| Crystal | Symmetry | Method | Remark | Electron effective mass m* [m₀] |
|---|---|---|---|---|
| AlGaTe3 | Cc | PBEsol | - | 0.21 |
| SnZrS4 | Pmc21 | LAK | - | 0.51 |
| CsRbZn2P2 | P-3m1 | r2SCAN+D3(BJ)-ATM | - | 0.40 |
| BiSnAs3S7 | Cm | PBEsol | - | 0.24 |
| V2Nb2Sr5O15 | P3m1 | r²SCAN | - | 1.47 |
| AlRbSbH | R3m | TASK | doubtful | 0.33 |
| SnZrHf2O8 | P-42m | r²SCAN | doubtful: two programs disagree under PBEsol | 1.31 |
| MoScO4F | C2/m | r2SCAN+D3(BJ) | doubtful: it relaxed to a cell whose proportions differ from the given one's by over 8% | 1.79 |
| Ca2RbKAs2 | P4mm | AM05 | - | 0.22 |
| Sn2ZnBeAs4 | I-4 | PBEsol+D3(BJ) | - | 0.03 |
| Mg2GeSiAs4 | I-4 | HSE06 | doubtful | 0.56 |
| TlMoOCl4 | C2 | rVV10 | - | 1.28 |
| K5AuCl4 | C2/m | PBEsol | doubtful | 0.84 |
| lithium thiogallate | I-42d | WC | - | 0.33 |
| Pd2MnO6 | P-31m | HSE06 | - | 0.74 |
| Tl2MnGeCl6 | R-3 | HSE06 | not the ground state; doubtful | 0.50 |